When tetradymite (Bi₂Te₂S) (R3̄m) (strained +2.25% in shear between [11̄00] and [0001]) is calculated with LDA, the lowest zone-center optical phonon frequency (negative if imaginary) is 39.95 cm-1. When Cu₂Co (P3̄m1) is calculated with EAM (force field), the lowest zone-center optical phonon frequency (negative if imaginary) is 93.31 cm-1. We ran GGA-PBEsol on SrScAl₂ (Amm2) and found that its lowest zone-center optical phonon frequency (negative if imaginary) is 112.4 cm-1. When InSe (C2/m) is calculated with r2SCAN+D3(BJ) (remark: doubtful: it relaxed to a cell whose proportions differ from the given one's by over 8%), the lowest zone-center optical phonon frequency (negative if imaginary) is 62.03 cm-1. We ran LDA on NiIr3 (Pm-3m) and found that its lowest zone-center optical phonon frequency (negative if imaginary) is 91.34 cm-1. We ran GGA-PBEsol on yavapaiite-type SrGeP₂O₈ (C2/m) (+0.5% [010] uniaxial strain) and found that its lowest zone-center optical phonon frequency (negative if imaginary) is 38.08 cm-1, its mean electronic dielectric constant ε∞ is 3.019 and its mean long-wavelength refractive index is 1.737. When LaPdSb (F4̄3m) (in the ErPdSb lattice) is calculated with r²SCAN, the lowest zone-center optical phonon frequency (negative if imaginary) is 144.3 cm-1. We ran WC on NiIn₂ (Fm3̄m) (-1% (001) biaxial strain) and found that its lowest zone-center optical phonon frequency (negative if imaginary) is 137.6 cm-1.